At the RPBE//rev-vdW-DF2 level, CH2CH_ads → CH2C_ads + H_ads on silicon-terminated tetragonal WSi2(112) (remark: the barrier may be too low, as DFT didn't follow the whole path) shows a forward activation barrier from the adsorbed reactant of 1.04 eV.
At the optB88-vdW//rev-vdW-DF2 level, the reaction cyclo[CH(CH2CH3)CH2CH2CH2CH2CH2]* → cyclo[C(CH2CH3)CH2CH2CH2CH2CH2]* + H* on Ru(0001) (remark: not checked against measurements) shows a reaction energy relative to isolated adsorbed species, without coadsorbate interactions of 0.27 eV.
According to DFT-r2SCAN, Ru interstitial in a-Si4O5N2 (q = +1, midgap Fermi level, mean over the most stable site in each supercell) (remark: not checked against measurements; a learned potential made the glass) has a solution energy with bulk ruthenium as the reference state of 3.52 eV and an incorporation energy relative to an isolated Ru atom of -2.75 eV.
According to r2SCAN+rVV10, one Cl2 molecule in amorphous silicon oxycarbide with 9% C and no H (modelled as Si42C10O64) (at one cell's lowest site, centred 3.08 Å from the nearest atom of the undisturbed glass, closest contact Cl to O 2.71 Å) (remark: not checked against measurements; the glass is a bond-switching model; for the intact gas, which may also react with the glass) has an incorporation energy E_inc (free-gas reference, negative means bound) of -0.65 eV and a ZPE term in the dissolution energy of 0.02 eV.
According to LAK on r2SCAN geometries, a Ga atom (bonded to 5 O at 1.82 to 2.23 Å) in amorphous In-Ga-Zn oxide (In:Ga:Zn = 2:2:1) (defect-free, quenched sample 7) (remark: such values missed their lab check; a learned potential made the glass) has a quadrupole interaction constant C_Q of the ⁷¹Ga nucleus of -28.3 MHz.
According to rev-vdW-DF2, SiH2Cl2/Mo(110) (remark: this method missed its lab check; some starts fell apart, so it may be short-lived) has a ΔE_ads (negative for stable adsorption) of -2.57 eV and a ΔEf (vs. HCl(g), SiH4(g), H2(g)) of -4.17 eV.
At the B3LYP-D4/C-PCM level, the first transition state in the aqueous cleavage of the B-N bond of B(OH)2-NHBH2 (a cluster model of boron nitride) by HF (3 further explicit waters, etchant at 1 mol/L, associative path; at this point: B-F forms and H transfer) shows a B-N bond distance (bond to the leaving group) of 1.479 angstrom, a magnitude of the imaginary vibrational frequency of 315 cm⁻¹, a B···F distance for the bond being formed of 1.924 angstrom and an angle between the incoming and leaving groups at the reaction center of 100 °.
According to r2SCAN+rVV10, NF3/Si(100)-(2×1) with NH2 and H on opposite ends of each dimer and every NH2 on the same side of the row (0.85 intact molecules per nm²) (remark: at best metastable, as a reacted form is lower in r2SCAN+rVV10) has a Bader net charge on the adsorbed molecule or its fragments of -0.03 e and an E_vac(after adsorption) − E_vac(before adsorption) of 0.07 eV.